Simulation summary

We ran DFT-LDA on Cd3BeO4 (I-42m) and found that its formation enthalpy is -1.59 eV/atom.
When CaSn2Se3 (P-3m1) is calculated with DFT-LDA, the mean atomic volume is 25.7 Å3/atom.
When Al4O4I3Br (Cm) is calculated with rVV10, the minimum optical phonon frequency ω_min at the Γ point (imaginary modes negative) is -59.86 cm-1.
We ran PET-OMAD-S+D3(BJ) (machine-learned potential) on SrCa2P2 (P-3m1) and found that its second-order elastic constant C44 is 39.02 GPa, its Poisson's ratio (Voigt–Reuss–Hill average) is 0.269, its vL (polycrystal) is 5.055 km/s, its transverse elastic wave velocity in the polycrystal is 2.844 km/s and its ΘD (elastic) is 316.7 K.
We ran GGA-PBEsol on SnPb3O6 (R-3) and found that its directionally averaged hole effective mass (harmonic mean) is 1.566 mₑ, its GH is 50.26 GPa, its Young's modulus (Voigt–Reuss–Hill average) is 130.1 GPa, its second-order elastic constant C11 is 190.5 GPa and its second-order elastic constant C12 is 97.70 GPa.
When Mg5Hg3S5Se3 (P3m1) is calculated with r²SCAN, the mass density is 4.619 g/cc, the mean distance to the closest neighbouring atom is 2.508 Å, the lattice parameter along the a axis is 4.148 Å, the c lattice constant is 27.04 Å and the average nearest-neighbor distance at the 4-coordinate Mg site is 2.505 Å.
We ran HSE06+D3(BJ) on Al2InSe3 (C2/m) and found that its calculated Eg is 2.02 eV.
We ran r2SCAN+D4 on Ag5BrI4 (I4/mmm) and found that its calculated lowest direct band-gap energy E_dir is 2.606 eV.
When Nb8Te3Se (I4mm) is calculated with r2SCAN+D3(BJ)-ATM, the D(E) averaged from about 0.4 eV below to about 0.4 eV above EF is 0.585 states/eV per atom and the ΔH_mix relative to Nb2Se (P4/nmm) and Nb2Te (P4/nmm) is 1.816 meV per atom.
When PtRb2Se2 (Immm) is calculated with B3LYP, the mean atomic volume is 31.4 Å3/atom.
When KCaCoH6 (F-43m) is calculated with HSE, the calculated lowest direct band-gap energy E_dir is 4.380 eV.
When Al0.8Ga0.2Sb (alloy, F-43m) is measured, the band gap is 1.49 eV (300 K, cast ingot, p-type 8.6e17 to 2.8e18 cm-3, optical). We ran HSE on Al4GaSb5 (I-4m2) and found that its calculated Eg is 1.49 eV.
When ZnPdPtZr (I-4m2) is calculated with GGA-PBEsol (remark: doubtful), the basal-plane resistivity due to electron-phonon scattering at room temperature is 36.81 μΩ cm, the phonon-induced electrical resistivity in the c direction at room temperature is 113.2 μΩ cm, the electron-phonon interaction constant lambda is 0.232 and the average distance an electron travels between collisions at room temperature is 12.45 nm.
When AsPO4 (Cmcm) is calculated with SevenNet-l3i5 (machine-learned potential) (remark: without LO-TO splitting), the highest-frequency Γ mode without LO–TO splitting is 996 cm-1.
When In4NAs2P (R3m) is calculated with r²SCAN (remark: without LO-TO splitting), the highest-frequency Γ mode without LO–TO splitting is 496 cm-1.
We ran GGA-PBEsol on HgCdMg2Se4 (Pm) (lattice fixed to that of Mg2CdHgTe4) and found that its minimum optical phonon frequency ω_min at the Γ point (imaginary modes negative) is 32.07 cm-1.